First-principles data

| Crystal | Symmetry | Case | Method | Remark | γ_surf [J m⁻²] |
|---|---|---|---|---|---|
| V5Cr4 | I4/mmm | (110) slab, 18.4 Å thick film | DFT (LDA) | doubtful: it includes the strain energy of another functional's geometry | 3.22 |
| AgTlS | Pnma | (010) slab, 8.7 Å thick film | MS0 | doubtful: it includes the strain energy of another functional's geometry | 0.31 |
| LaPt2ZnSi | P4/nmm | (100) slab, 6.3 Å thick film | PET-MAD-S 1.6 (machine-learned potential) | - | 1.29 |
| Sc2CuGe2 | C2/m | (010) slab, 8.1 Å thick film | hybrid DFT (HSE06) | doubtful: it includes the strain energy of another functional's geometry | 1.68 |
| Na4AgI5 | R-3m | (11-20) surface, 8.9 Å film | hybrid DFT (HSE06) | - | 0.16 |
| Ta2Pt4Ni3 | C2/m | (001) slab, 7.5 Å thick film | DFT (PBEsol) | - | 2.69 |
| Sc2PdGa3 | P6_3/mmc | (10-10) slab, 4.6 Å thick film | SOGGA | doubtful: it includes the strain energy of another functional's geometry | 1.47 |
| BaCaO2 | Pnma | (010) slab, 5.5 Å thick film | DFT (PBEsol) | - | 0.89 |
| K2NiCl4 | I4/mmm | (100) surface, 11.8 Å film | r²SCAN+rVV10 | doubtful: it includes the strain energy of another functional's geometry | 0.31 |
| CsLuTe2 | P6_3/mmc | (11-20) slab, 11.0 Å thick film | optB88-vdW | doubtful: it includes the strain energy of another functional's geometry | 0.50 |
| Ti4RuCoCu2 | P4mm | (110) slab, 8.6 Å thick film | DFT (PBEsol) | - | 2.04 |
| RuAsSe | P2_1/c | (110) slab, 8.2 Å thick film | HISS | doubtful: it includes the strain energy of another functional's geometry | 1.37 |